{"formula": "La4Pt4MgCd", "sg": "C2/m", "xc": "r2SCAN+SOC", "volume per atom [Å^3/atom]": 23.9}
{"formula": "Fr4SeS5", "sg": "Cm", "xc": "r2SCAN+D3(BJ)-ATM+SOC", "volume per atom [Å^3/atom]": 36.1}
{"formula": "CaInVF6", "sg": "P312", "xc": "HSEsol", "volume per atom [Å^3/atom]": 17.6}
{"formula": "Sc2NiZn3", "sg": "R-3m", "xc": "PBEsol", "volume per atom [Å^3/atom]": 15.3}